hexagonal antiperovskite Ba$_{3}$BiN
functional: DFT-r2SCAN
volume: 34.4 Å³ per atom